formula	space group	method	result	experiment
AsSe₅Ti₄	C2/m	r²SCAN	mean Bader basin volume (Ti) 10.1 Å³; mean Bader basin volume (As) 23.9 Å³; mean Bader basin volume (Se) 28.1 Å³	-
C₂O₆V	P1̄	r2SCAN+U+rVV10	electron mass (at 7° from a) 1.3 m_e; electron mass (at 6° from the normal to the ac plane) 5.1 m_e	-
SrCaGa2	Cmcm	r²SCAN	interband ε2 (3 eV) 6.5; interband ε2 (5 eV) 4.5	-
As₂RuTi₆	P6̄2m	r²SCAN	resistivity times mean free path along worst axis 31.4 ×10⁻¹⁶ Ω m²; spin polarisation of current 23 %	-
Ba₃O₁₂Sb₂SrY₂	R3	r²SCAN	r2SCAN gap without the coupling 4.75 eV	-
Sc5In2Bi	I4/mcm	r²SCAN	permittivity at 633 nm (ε1) -0.88; permittivity at 633 nm (ε2) 16	-
HfZn₂Zr	P4/mmm	r²SCAN	field gradient Vzz (Hf) 1.78 ×10²¹ V/m²; field gradient's asymmetry (Hf) 0.00; quadrupole coupling size (Hf) 145 MHz; highest NQR line (Hf) 31.0 MHz; field gradient Vzz (Zr) -0.78 ×10²¹ V/m²; field gradient's asymmetry (Zr) 0.00	-
Br₃DySm	C2/m	r2SCAN+rVV10 shifted to the HSE06 gap	refractive index at long wavelengths 2.76; electronic permittivity 7.60; refractive index at 589 nm 2.34; birefringence at long wavelengths 0.291; birefringence at 589 nm 0.965; onset of direct absorption at 1 per μm 1.29 eV	-
Cs5NbS4Br2	Amm2	r2SCAN+rVV10	mean Bader charge (Cs) 0.82 e; mean Bader charge (Nb) 1.96 e; mean Bader charge (S) -1.11 e; mean Bader charge (Br) -0.83 e	-
Ba₃Bi₆Ce₂Th	C2/m	HSE06	calculated band gap 0.00 eV	-
Ga₂Si₂Y₃	C2/m	r²SCAN	unscreened plasma energy of free electrons 3.29 eV; least unscreened plasma energy over polarisations 2.41 eV; lowest plasmon 14.57 eV; sunlight absorbed by an opaque piece 52 %; daylight through a 10 nm film 29 %; width of hyperbolic range 0.00 eV	-
K₃O₆RhTl₂	C2/m	r²SCAN	formation energy -1.22 eV per atom	-
AlC₂Ti₄	Cmcm	r²SCAN	plasma frequency 2.48 eV; rms Fermi velocity 2.67 ×10⁵ m/s; resistivity times mean free path 23.3 ×10⁻¹⁶ Ω m²; lowest plasma frequency 2.03 eV; highest plasma frequency 2.86 eV; resistivity times mean free path along best axis 18.7 ×10⁻¹⁶ Ω m²	-
BaSrMgAs2	Cmc21	r2SCAN+rVV10	bulk modulus 39 GPa	-
Al₂PtZr₂	P4/mbm	r²SCAN	volume 18.3 Å³ per atom	-
Hf₃Ir₆Si₅	Pmmn	r²SCAN	volume 15.1 Å³ per atom	-
MnFe6Co	R-3m	r²SCAN	states at the Fermi level 0.44 per eV per atom	-
HfS₆Zr₃	C2/m	r²SCAN	field gradient Vzz (Hf) 7.27 ×10²¹ V/m²; field gradient's asymmetry (Hf) 0.71; quadrupole coupling size (Hf) 593 MHz; highest NQR line (Hf) 120 MHz	-
La₂NiRh	Amm2	r²SCAN	states at the Fermi level 0.58 per eV per atom	-
LaLiSe₂	R3̄m	r2SCAN+rVV10	formation energy -1.96 eV per atom	-
AgPd₁₄Sb	P4/mmm	r²SCAN	absorption of a small sphere in water (400 to 700 nm) 17 μm²/μm³; absorption of a small sphere in water (700 to 1350 nm) 3.6 μm²/μm³	-
Au5Zn6	Immm	r²SCAN	mean interband ε2 from 800 to 2500 nm 49	-
Na₂NiO₂Rb	I4/mmm	r²SCAN	largest spin moment within a sphere 0.81 μB	-
B₄HfTi	P6/mmm	r²SCAN	resistivity times mean free path along worst axis 28.9 ×10⁻¹⁶ Ω m²	-
CH₁₄CoN₁₁O₇	I4₁md	r2SCAN+rVV10	electrons per atom (filled shells, Co 3d) 7.4; band centre from the valence band top (filled shells, Co 3d) -0.84 eV; electrons per atom (filled shells, C 2p) 2.1; band centre from the valence band top (filled shells, C 2p) -5.66 eV; electrons per atom (filled shells, O 2p) 4.5; band centre from the valence band top (filled shells, O 2p) -3.50 eV	-
AlVO4-type AlO₄P	-	r2SCAN + SOC	r2SCAN gap with the coupling 6.53 eV	AlO4P (phase not stated): optical gap 8.1 eV
Al₂LaPd₂	P4/nmm	r²SCAN	permittivity at 633 nm (ε1) -9.2; permittivity at 633 nm (ε2) 11	-
I₆KTa	F4̄3m	r2SCAN+rVV10	formation energy -0.76 eV per atom	-
nissonite (Cu₂Mg₂(PO₄)₂(OH)₂·5H₂O)	-	r2SCAN+U+rVV10	nearest neighbours (H–O) 0.97 Å; nearest neighbours (P–O) 1.52 Å; nearest neighbours (Cu–O) 1.94 Å; nearest neighbours (Mg–O) 2.04 Å	-
C27H33N3O5	P1	HSE06	calculated band gap 3.83 eV	-
Rb2SeI2Br4	I4/m	r2SCAN+rVV10	calculated band gap 1.38 eV	-
LiO₅TeV	P2₁2₁2₁	r²SCAN	electrons per atom (filled shells, V 3d) 2.9; band centre from the valence band top (filled shells, V 3d) -3.29 eV; electrons per atom (filled shells, Te 5s) 1.4; band centre from the valence band top (filled shells, Te 5s) -7.76 eV; electrons per atom (filled shells, Te 5p) 1.8; band centre from the valence band top (filled shells, Te 5p) -4.12 eV	-